When an In atom (neighbours O at 2.08, 2.15, 2.17, 2.22, 2.31 and 2.32 Å; nearest metal Zn at 3.23 Å; 2.85 Å from the defect) at interstitial H (charge +1; as a hydroxyl; nearest metals Zn at 2.6 Å, In at 2.7 Å, In at 2.8 Å, Ga at 3.2 Å and Ga at 3.2 Å) in amorphous InGaZnO4 of low density (5.53 g/cm³) is calculated with HSE06 on r2SCAN geometries (remark: such values missed their lab check, which had only other elements; a learned potential made the glass; includes a lasting rearrangement of the glass), the C_Q(¹¹⁵In) is -259 MHz and the asymmetry parameter of the nuclear quadrupole interaction is 0.82.